When monoclinic Li<sub>2</sub>Ni<sub>2</sub>PtO<sub>6</sub> (space group C2/m, No. 12) is calculated with r2SCAN+U, the magnitude of m<sub>s</sub>(Ni) with SOC is 1.02 μ_B.